Computed values

HSE06 predicts that a Zn vacancy with added H near the interface of amorphous HfO<sub>2</sub> on amorphous InGaZn<sub>4</sub>O<sub>7</sub> (2.2 Å into the a-InGaZn<sub>4</sub>O<sub>7</sub> from interface 1) (remark: one site in one model; the defect moves or rebonds away from this site; includes a wider rearrangement of the stack; the passivant doesn't stay bonded at the defect; not checked against measurements) has a H binding energy relative to interstitial H 5.8 Å into a-InGaZn<sub>4</sub>O<sub>7</sub>, positive if bound, E<sub>F</sub> at the VBM of a-InGaZn<sub>4</sub>O<sub>7</sub> of 0.51 eV and a binding energy (positive if bound) relative to interstitial H 5.8 Å into the amorphous InGaZn<sub>4</sub>O<sub>7</sub>, Fermi level at mid-gap of amorphous InGaZn<sub>4</sub>O<sub>7</sub> of 0.78 eV.